Simulation summary

We ran r2SCAN meta-GGA on an O atom (bonded to 3 Ga; 2.53 Å from the defect) at an O vacancy holding one H (charge -1; as H on metal; the missing O was bonded to 3 Ga; nearest metals Ga at 1.6 Å, Ga at 1.9 Å, Ga at 2.1 Å, Ga at 3.2 Å and Ga at 3.4 Å) in amorphous form of Ga2O3 (remark: such values missed their lab check; a learned potential made the glass; metals trap two of the electrons) and found that its oxygen-17 quadrupolar coupling C_Q is 6.65 MHz and its EFG asymmetry parameter η is 0.39.

We ran HSE06 on r2SCAN geometries on an O atom (bonded to 2 Ga and 1 Zn at 1.84 to 2.03 Å) in amorphous ternary oxide containing gallium and zinc in a mole ratio of 2 to 1 (quenched sample no. 8, free of defects) (remark: such values missed their lab check; a learned potential made the glass) and found that its oxygen-17 quadrupolar coupling C_Q is 5.58 MHz.

We ran LAK on r2SCAN geometries on an O atom (bonded to 3 In; 2.76 Å from the defect) at interstitial H (charge -1; as a hydroxyl; nearest metals Ga at 2.5 Å, In at 2.7 Å, In at 2.8 Å, In at 3.0 Å and In at 3.1 Å) in amorphous ternary oxide containing indium and gallium in a mole ratio of 2 to 1 (remark: such values missed their lab check; a learned potential made the glass; it may ionize in a larger cell; metals trap two of the electrons, and in HSE06 such forms are almost never as stable as charge +1; includes a lasting rearrangement of the glass) and found that its oxygen-17 quadrupolar coupling C_Q is 6.17 MHz.

When an O atom (bonded to 2 In and 2 Zn at 2.02 to 2.26 Å) in amorphous In-Ga-Zn oxide (In:Ga:Zn = 10:1:1) (defect-free, quenched sample 6) is calculated with r2SCAN meta-GGA (remark: such values missed their lab check; a learned potential made the glass; the sign means little, as η is near 1), the oxygen-17 quadrupolar coupling C_Q is -2.08 MHz and the EFG asymmetry parameter η is 0.97.

When an O atom (bonded to 1 In and 2 Ga; to 1 In and 3 Ga without the defect; 2.81 Å from the defect) at interstitial H (charge -1; as a hydroxyl; nearest metals In at 2.6 Å, Ga at 2.8 Å, In at 2.9 Å, Ga at 3.0 Å and In at 3.1 Å) in amorphous mixed oxide of indium, gallium and zinc in the atomic proportions 2:3:1 is calculated with HSE06 on r2SCAN geometries (remark: such values missed their lab check; a learned potential made the glass; metals trap two of the electrons, and in HSE06 such forms are almost never as stable as charge +1; includes a lasting rearrangement of the glass), the oxygen-17 quadrupolar coupling C_Q is 5.58 MHz.

When an O atom (neighbours Ga at 1.94 Å (which has 3 O), In at 2.05 Å (4 O), In at 2.30 Å (6 O), In at 2.33 Å (6 O); 3.17 Å from the defect) at an O vacancy holding one H (charge -1; as H on metal; the missing O was bonded to 2 In, 1 Ga and 1 Zn; nearest metals In at 1.7 Å, Ga at 1.8 Å, Zn at 2.3 Å, In at 2.5 Å and Zn at 3.8 Å) in amorphous mixed oxide of indium, gallium and zinc in the atomic proportions 4:1:1 is calculated with LAK on r2SCAN geometries (remark: such values missed their lab check; a learned potential made the glass; metals trap two of the electrons, and in HSE06 such forms are almost never as stable as charge +1), the oxygen-17 quadrupolar coupling C_Q is -4.72 MHz and the EFG asymmetry parameter η is 0.36.

We ran HSE06 on r2SCAN geometries on an O atom (bonded to 2 In and 2 Zn; 3.81 Å from the defect) at interstitial H (charge -1; as a hydroxyl; nearest metals Zn at 2.4 Å, Ga at 2.4 Å, In at 2.6 Å, In at 2.8 Å and Zn at 3.0 Å) in amorphous mixed oxide of indium, gallium and zinc in the atomic proportions 2:1:3 (remark: such values missed their lab check; a learned potential made the glass; metals trap two of the electrons, and in HSE06 such forms are almost never as stable as charge +1) and found that its oxygen-17 quadrupolar coupling C_Q is -2.19 MHz.

We ran HSE06 on r2SCAN geometries on an O atom (of a hydroxyl; neighbours Ga at 1.92 Å (which has 4 O), Zn at 2.11 Å (5 O), Zn at 2.19 Å (4 O); H at 0.987 Å; 0.99 Å from the defect) at interstitial H (charge -1; as a hydroxyl; nearest metals Ga at 2.5 Å, Zn at 2.6 Å, Zn at 2.6 Å, Zn at 2.9 Å and Ga at 2.9 Å) in amorphous mixed oxide of indium, gallium and zinc in the atomic proportions 1:1:4 (remark: such values missed their lab check; a learned potential made the glass; it may ionize in a larger cell; metals trap two of the electrons, and in HSE06 such forms are almost never as stable as charge +1) and found that its oxygen-17 quadrupolar coupling C_Q is -5.18 MHz and its EFG asymmetry parameter η is 0.76.

When an O atom (bonded to 1 In and 2 Ga at 1.83 to 2.09 Å) (the 3rd highest in coupling of 3 such) in amorphous ternary oxide containing indium and gallium in a mole ratio of 1 to 2 (quenched sample no. 6, free of defects) is calculated with r2SCAN meta-GGA (remark: such values missed their lab check; a learned potential made the glass), the oxygen-17 quadrupolar coupling C_Q is 5.22 MHz and the EFG asymmetry parameter η is 0.48.

When an O atom (bonded to 4 Zn at 1.94 to 2.09 Å) in amorphous Ga-Zn oxide (Ga:Zn = 1:5) (defect-free, quenched sample 3) is calculated with HSE06 on r2SCAN geometries (remark: such values missed their lab check; a learned potential made the glass), the oxygen-17 quadrupolar coupling C_Q is -2.62 MHz.

We ran LAK on r2SCAN geometries on an O atom (neighbours Ga at 1.80 Å (which has 5 O), Zn at 2.00 Å (5 O), In at 2.12 Å (5 O); 3.04 Å from the defect) at an O vacancy (charge +2; the missing O was bonded to 2 Ga and 1 Zn; nearest metals Ga at 1.9 Å, Zn at 2.1 Å, Ga at 2.6 Å, Ga at 3.2 Å and Zn at 3.3 Å) in amorphous mixed oxide of indium, gallium and zinc in the atomic proportions 1:3:2 (remark: such values missed their lab check; a learned potential made the glass) and found that its oxygen-17 quadrupolar coupling C_Q is 5.78 MHz and its EFG asymmetry parameter η is 0.67.

We ran HSE06 on r2SCAN geometries on an O atom (bonded to 1 In, 1 Ga and 1 Zn at 1.81 to 2.13 Å) in amorphous mixed oxide of indium, gallium and zinc in the atomic proportions 1:2:1 (quenched sample no. 6, free of defects) (remark: such values missed their lab check; a learned potential made the glass) and found that its oxygen-17 quadrupolar coupling C_Q is 3.96 MHz.

When an O atom (bonded to 1 In, 1 Ga and 1 Zn; 3.72 Å from the defect) at an O vacancy (charge +2; the missing O was bonded to 1 Ga and 3 Zn; nearest metals Zn at 2.4 Å, Zn at 2.5 Å, Zn at 2.6 Å, Ga at 2.7 Å and In at 3.1 Å) in amorphous mixed oxide of indium, gallium and zinc in the atomic proportions 3:2:1 is calculated with HSE06 on r2SCAN geometries (remark: such values missed their lab check; a learned potential made the glass), the oxygen-17 quadrupolar coupling C_Q is 5.25 MHz.

When an O atom (bonded to 4 Zn; 2.98 Å from the defect) (the lower in coupling of 2 such) at interstitial H (charge -1; as a hydroxyl; nearest metals Zn at 2.3 Å, Zn at 2.5 Å, Zn at 2.5 Å, Zn at 2.5 Å and In at 2.8 Å) in amorphous In-Zn oxide (In:Zn = 1:5) is calculated with LAK on r2SCAN geometries (remark: such values missed their lab check; a learned potential made the glass; it may ionize in a larger cell; metals trap two of the electrons, and in HSE06 such forms are almost never as stable as charge +1; includes a lasting rearrangement of the glass), the oxygen-17 quadrupolar coupling C_Q is -2.77 MHz.

We ran r2SCAN meta-GGA on an O atom (bonded to 2 Ga and 2 Zn; 3.76 Å from the defect) at an O vacancy with one H 2.4 Å away (charge -1; as H on metal; the missing O was bonded to 3 In and 1 Ga; the metals nearest to the vacant site are Ga at 1.4 Å, In at 1.9 Å, In at 2.1 Å, In at 2.5 Å and Ga at 3.4 Å) in amorphous form of InGaZnO4 (remark: such values missed their lab check; a learned potential made the glass; it may ionize in a larger cell; metals trap two of the electrons, and in HSE06 such forms are almost never as stable as charge +1; the sign means little, as η is near 1) and found that its oxygen-17 quadrupolar coupling C_Q is 2.86 MHz and its EFG asymmetry parameter η is 0.98.

When an O atom (bonded to 3 Ga; 2.25 Å from the defect) at an O vacancy (charge 0; the missing O was bonded to 3 Ga; nearest metals Ga at 1.6 Å, Ga at 1.7 Å, Ga at 2.3 Å, Ga at 3.2 Å and Ga at 3.3 Å) in amorphous ternary oxide containing gallium and zinc in a mole ratio of 5 to 1 is calculated with LAK on r2SCAN geometries (remark: such values missed their lab check; a learned potential made the glass; includes a lasting rearrangement of the glass; the sign means little, as η is near 1), the oxygen-17 quadrupolar coupling C_Q is 5.07 MHz.

We ran LAK on r2SCAN geometries on an O atom (bonded to 3 Ga and 1 Zn; to 2 Ga and 1 Zn without the defect; 3.34 Å from the defect) at interstitial H (charge -1; as a hydroxyl; nearest metals Ga at 2.5 Å, Zn at 2.5 Å, Ga at 2.5 Å, Ga at 2.5 Å and Ga at 2.7 Å) in amorphous mixed oxide of indium, gallium and zinc in the atomic proportions 1:4:1 (remark: such values missed their lab check; a learned potential made the glass; metals trap two of the electrons, and in HSE06 such forms are almost never as stable as charge +1; includes a lasting rearrangement of the glass) and found that its oxygen-17 quadrupolar coupling C_Q is -1.83 MHz.

We ran r2SCAN meta-GGA on an O atom (bonded to 1 In and 3 Ga; to 3 Ga without the defect; 2.55 Å from the defect) at an O vacancy holding two H (charge 0; as two H on metals; the missing O was bonded to 1 In and 2 Ga; nearest metals Ga at 2.0 Å, In at 2.0 Å, Ga at 2.4 Å, Ga at 3.0 Å and Ga at 3.2 Å) in amorphous In-Ga oxide (In:Ga = 1:5) (remark: such values missed their lab check; a learned potential made the glass) and found that its oxygen-17 quadrupolar coupling C_Q is 1.91 MHz and its EFG asymmetry parameter η is 0.41.

When an O atom (bonded to 1 In and 3 Zn at 1.91 to 2.06 Å) in amorphous mixed oxide of indium, gallium and zinc in the atomic proportions 2:1:2 (quenched sample no. 6, free of defects) is calculated with HSE06 on r2SCAN geometries (remark: such values missed their lab check; a learned potential made the glass), the oxygen-17 quadrupolar coupling C_Q is 3.01 MHz.

We ran LAK on r2SCAN geometries on an O atom (bonded to 1 Ga and 3 Zn; 3.34 Å from the defect) at interstitial H (charge -1; as a hydroxyl; nearest metals Ga at 2.5 Å, Zn at 2.6 Å, Zn at 2.8 Å, Zn at 2.8 Å and Ga at 3.1 Å) in amorphous ternary oxide containing gallium and zinc in a mole ratio of 1 to 1 (remark: such values missed their lab check; a learned potential made the glass; metals trap two of the electrons; includes a lasting rearrangement of the glass; the sign means little, as η is near 1) and found that its oxygen-17 quadrupolar coupling C_Q is 1.58 MHz.

When an O atom (bonded to 2 In and 2 Zn; 3.08 Å from the defect) at an O vacancy (charge 0; the missing O was bonded to 4 Zn; nearest metals Zn at 1.6 Å, Zn at 1.7 Å, Zn at 1.8 Å, Zn at 2.4 Å and Zn at 3.4 Å) in amorphous ternary oxide containing indium and zinc in a mole ratio of 1 to 2 is calculated with r2SCAN meta-GGA (remark: such values missed their lab check; a learned potential made the glass), the oxygen-17 quadrupolar coupling C_Q is -2.17 MHz and the EFG asymmetry parameter η is 0.74.

We ran r2SCAN meta-GGA on an O atom (bonded to 1 In and 3 Zn; 2.97 Å from the defect) at an O vacancy holding one H (charge +1; as H on metal; the missing O was bonded to 2 In and 2 Zn; nearest metals In at 1.8 Å, In at 2.1 Å, Zn at 2.4 Å, Zn at 2.7 Å and Zn at 2.9 Å) in amorphous mixed oxide of indium, gallium and zinc in the atomic proportions 5:1:6 (remark: such values missed their lab check; a learned potential made the glass; includes a lasting rearrangement of the glass; the sign means little, as η is near 1) and found that its oxygen-17 quadrupolar coupling C_Q is -1.82 MHz and its EFG asymmetry parameter η is 0.96.

When an O atom (neighbours Zn at 1.92 Å (which has 4 O), Zn at 1.96 Å (3 O), In at 2.12 Å (5 O), Zn at 2.27 Å (3 O); 2.71 Å from the defect) at interstitial H (charge -1; as H on metal; nearest metals Zn at 1.6 Å, Zn at 1.7 Å, In at 3.0 Å, Zn at 3.0 Å and In at 3.1 Å) in amorphous ternary oxide containing indium and zinc in a mole ratio of 1 to 3 is calculated with LAK on r2SCAN geometries (remark: such values missed their lab check; a learned potential made the glass; the structure isn't a minimum in HSE06; usually not the lowest form at this charge), the oxygen-17 quadrupolar coupling C_Q is 3.32 MHz and the EFG asymmetry parameter η is 0.50.

We ran r2SCAN meta-GGA on an O atom (bonded to 2 Ga and 2 Zn at 1.89 to 2.07 Å) in amorphous ternary oxide containing gallium and zinc in a mole ratio of 1 to 2 (quenched sample no. 5, free of defects) (remark: such values missed their lab check; a learned potential made the glass) and found that its oxygen-17 quadrupolar coupling C_Q is 2.46 MHz and its EFG asymmetry parameter η is 0.87.

When an O atom (bonded to 2 In, 1 Ga and 1 Zn; 2.63 Å from the defect) at an O vacancy holding two H (charge +2; as one H on metal and a hydroxyl; the missing O was bonded to 1 In, 1 Ga and 2 Zn; nearest metals Zn at 2.0 Å, Zn at 2.0 Å, In at 2.2 Å, Ga at 2.4 Å and Zn at 3.4 Å) in amorphous mixed oxide of indium, gallium and zinc in the atomic proportions 1:1:2 is calculated with HSE06 on r2SCAN geometries (remark: such values missed their lab check; a learned potential made the glass), the oxygen-17 quadrupolar coupling C_Q is 2.17 MHz.

We ran HSE06 on r2SCAN geometries on an O atom (bonded to 4 In; to 3 In without the defect; 3.24 Å from the defect) at interstitial H (charge +1; as a hydroxyl; nearest metals In at 2.7 Å, Zn at 2.9 Å, In at 3.0 Å, Zn at 3.0 Å and In at 3.0 Å) in amorphous mixed oxide of indium, gallium and zinc in the atomic proportions 2:2:1 (remark: such values missed their lab check; a learned potential made the glass; includes a lasting rearrangement of the glass) and found that its oxygen-17 quadrupolar coupling C_Q is 2.70 MHz.

When an O atom (bonded to 3 In and 1 Ga at 1.94 to 2.26 Å) in amorphous mixed oxide of indium, gallium and zinc in the atomic proportions 3:1:1 (quenched sample no. 5, free of defects) is calculated with r2SCAN meta-GGA (remark: such values missed their lab check; a learned potential made the glass), the oxygen-17 quadrupolar coupling C_Q is 2.30 MHz and the EFG asymmetry parameter η is 0.57.

When an O atom (bonded to 4 In; 3.77 Å from the defect) at interstitial H (charge -1; as a hydroxyl; nearest metals In at 2.5 Å, In at 2.6 Å, In at 2.8 Å, In at 3.0 Å and In at 3.3 Å) in amorphous In-Ga oxide (In:Ga = 3:1) is calculated with LAK on r2SCAN geometries (remark: such values missed their lab check; a learned potential made the glass; it may ionize in a larger cell; metals trap two of the electrons, and in HSE06 such forms are almost never as stable as charge +1), the oxygen-17 quadrupolar coupling C_Q is -2.24 MHz.

When an O atom (neighbours Ga at 1.87 Å (which has 4 O), Ga at 1.88 Å (4 O), Zn at 2.00 Å (4 O); 3.69 Å from the defect) at interstitial H (charge -1; as H on metal; nearest metals Zn at 1.7 Å, Ga at 1.9 Å, Ga at 2.8 Å, In at 2.8 Å and Zn at 2.9 Å) in amorphous mixed oxide of indium, gallium and zinc in the atomic proportions 1:3:6 is calculated with LAK on r2SCAN geometries (remark: such values missed their lab check; a learned potential made the glass; usually not the lowest form at this charge), the oxygen-17 quadrupolar coupling C_Q is 4.71 MHz and the EFG asymmetry parameter η is 0.53.